| crystal | symmetry | measured | functional | remark | result |
|---|---|---|---|---|---|
| bcc Cr | - | shear modulus = 115.4 GPa, Young's modulus = 279 GPa (300 K, bulk), C11 = 346 GPa (single crystal), C12 = 66 GPa (single crystal) | DFT (r2SCAN) | doubtful | density of states N(E) averaged over approximately E_F ± 0.2 eV 0.609 states/eV per atom; mean Fermi speed 5.674 10⁵ m/s; shear modulus (VRH average) 142.3 GPa; isotropic Young's modulus in the Voigt–Reuss–Hill (VRH) scheme 366.4 GPa; C11 569.5 GPa; C12 145.1 GPa |
| tetragonal PbTiO3 | P4mm | - | GW (G0W0@PBEsol) | - | computed lowest direct bandgap 4.571 eV |